DFT results

Crystal; Case; Method; Remark; Core-level In 3d5/2 binding energy (from the vacuum level of the adsorbate-free surface, calibrated to one measured line) [eV]
In2O3(111) (bixbyite, clean surface); "surface In atom (bonded to 5 O; 0.9 Å below the adsorbate-free surface's top heavy atom) beside intact adsorbed MoF6, coverage 0.56 × 10¹⁴ cm⁻²"; PBEsol ΔSCF on r2SCAN+rVV10 geometries; "its lab check passed, but had no case like this; partly dissociated, with a bond stretched by over 18%; its calibration, in a metal, may not carry over; at best metastable, as a reacted form is lower; a bond of the surface opens"; 449.38